Calculated properties

2H-LiNbS₂ (No. 194)
functional: r2SCAN, of the electrons alone, at long wavelengths
birefringence: 1.243

SnBrF (No. 4)
functional: r2SCAN, of the electrons alone, at long wavelengths
birefringence: 0.219
refractive index: 2.161

Na₂S (No. 160)
functional: r2SCAN, of the electrons alone, at long wavelengths
birefringence: 0.016
refractive index: 1.838

Cs₂CaGeF₆ (No. 225)
functional: HSE06, of the electrons alone, at long wavelengths
birefringence: 0.000
refractive index: 1.575

LaScN2 (R-3m)
functional: r2SCAN, of the electrons alone, at long wavelengths
birefringence: 0.249
refractive index: 3.542

Tl₂SrCl₄ (No. 139)
functional: r2SCAN, of the electrons alone
birefringence: 0.084
refractive index: 1.956

Ca₃PbF₈ (No. 221)
functional: HSE06, of the electrons alone, at long wavelengths
birefringence: 0.000
refractive index: 1.533

RbInW2O8 (P-3m1)
functional: HSE06, of the electrons alone, at long wavelengths
birefringence: 0.032
refractive index: 1.614

Rb₂NaBiF₆ (No. 225)
functional: HSE06, of the electrons alone, at long wavelengths
birefringence: 0.000
refractive index: 1.470

RbKPdTe₂ (No. 44)
functional: r2SCAN, of the electrons alone, at long wavelengths
birefringence: 1.302
refractive index: 2.612

LiSbTe₂ (No. 166)
functional: HSE06+D3, of the electrons alone, at long wavelengths
birefringence: 0.877
refractive index: 4.320

LuScW₂N₆ (No. 146)
functional: r2SCAN, of the electrons alone, at long wavelengths
birefringence: 0.481
refractive index: 3.345